[ωB97M-V//r2SCAN+rVV10] NH3 on clean Si(111)-(2×2) with adatoms and rest atoms, associative (non-dissociative) adsorption at 0.65 nm⁻² (remark: the same calculation in r2SCAN+rVV10 missed its lab check): adsorption energy (negative if bound) = -1.02 eV
[HSE06-D3//r2SCAN+rVV10] SiI4 adsorbed on hydroxylated α-Al2O3(0001), with 15.3 bridging OH per nm², coverage 0.73 per nm², intact (remark: not checked against measurements): adsorption energy (negative if bound) = -0.90 eV
[r2SCAN+rVV10] Rh(111) with adsorbed HCHO and no other surface species or termination layer, associative (non-dissociative) adsorption at 1.01 nm⁻² (remark: this method missed its lab check): adsorption energy (negative if bound) = -1.38 eV
[rev-vdW-DF2//r2SCAN+rVV10] FNO adsorbed on α-cristobalite SiO2(101) with 4.9 single silanols per nm², coverage 0.61 per nm², intact (remark: the same calculation in r2SCAN+rVV10 missed its lab check): adsorption energy (negative if bound) = -0.46 eV
[optB88-vdW//rev-vdW-DF2] atomic Cl adsorbed on Al-terminated θ-CuAl2(001) precovered with 2.7 Al per nm², surface cell area 1.46 nm² (remark: the same calculation in rev-vdW-DF2 missed its lab check on clean surfaces): adsorption energy (negative if bound) = -4.21 eV, change in adsorption energy from the clean surface (positive if weaker) = -0.27 eV
[ωB97M-V//r2SCAN+rVV10] Zr(NMe2)4 adsorbed on bare amorphous InGaZnO4, coverage 0.86 per nm², intact (remark: not checked against measurements; partly dissociated, with a bond stretched by over 18%; one small patch, and a learned potential made the glass): adsorption energy (negative if bound) = -4.64 eV
[r2SCAN+rVV10] NH3 adsorbed on TiN(111), with a full layer of O in the places of the next N, and H on one O in three, coverage 1.08 per nm², intact (remark: not checked against measurements; an idealized termination): adsorption energy (negative if bound) = -0.71 eV
[optB88-vdW//rev-vdW-DF2] Ru(Me-amd)2(CO)2 adsorbed on Ru(0001) precovered with 5.0 O per nm², 1.59 nm² cell, Me-amd: N,N'-dimethylacetamidinate (remark: the same calculation in rev-vdW-DF2 missed its lab check on clean surfaces): adsorption energy (negative if bound) = -2.92 eV, change in adsorption energy from the clean surface (positive if weaker) = 0.58 eV
[RPA@PBEsol//r2SCAN+rVV10] MeOH adsorbed on hydroxylated anatase TiO2(001), with 4.7 terminal OH per nm², associative (non-dissociative) adsorption at 0.78 nm⁻² (remark: not checked against measurements; the real surface's reconstruction is left out): adsorption energy (negative if bound) = -0.68 eV
[HSE06-D3//r2SCAN+rVV10] Me3Al on the unpassivated GaP(110) surface, associative (non-dissociative) adsorption at 0.80 nm⁻² (remark: the same calculation in r2SCAN+rVV10 missed its lab check; counts from the monomer, though the vapour can be largely dimers): adsorption energy (negative if bound) = -1.59 eV
[r2SCAN+rVV10] Mo(110) with adsorbed PH3 and no other surface species or termination layer, associative (non-dissociative) adsorption at 0.89 nm⁻² (remark: this method missed its lab check; at best metastable, as a reacted form is lower in r2SCAN+rVV10): adsorption energy (negative if bound) = -0.52 eV
[RPBE//rev-vdW-DF2] adsorbed CH3 on Al3Sc(111) (mixed Al/Sc termination, Al precoverage 16.4 nm⁻²), surface cell area 1.16 nm² (remark: the same calculation in rev-vdW-DF2 missed its lab check on clean surfaces; the surface itself rearranges): adsorption energy (negative if bound) = -2.26 eV, change in adsorption energy from the clean surface (positive if weaker) = -0.60 eV
[RPBE-D3//r2SCAN+rVV10] NF3 adsorbed on β-Si3N4(0001) with 6.0 F and 6.0 NH per nm², coverage 0.67 per nm², intact (remark: not checked against measurements): adsorption energy (negative if bound) = -0.13 eV
[RPBE//rev-vdW-DF2] CH2CCH2 adsorbed on Si-terminated IrSi(011) (axes b < a < c) (remark: the same calculation in rev-vdW-DF2 missed its lab check): adsorption energy (negative if bound) = -0.93 eV, formation energy (against CH4(g) and H2(g)) = 3.91 eV
[optB88-vdW//rev-vdW-DF2] Zn atom adsorbed on the W(110) surface (remark: the same calculation in rev-vdW-DF2 missed its lab check): adsorption energy (negative if bound) = -1.45 eV, formation energy (against Zn(s)) = -0.39 eV
[HSE06-D3//r2SCAN+rVV10] SiMe3(NMe2) adsorbed on fluorinated monoclinic ZrO2(-111), with 18.0 F per nm², coverage 0.75 per nm², intact (remark: not checked against measurements; the surface is metastable, as it has a lower form; a bond of the surface opens): adsorption energy (negative if bound) = -0.82 eV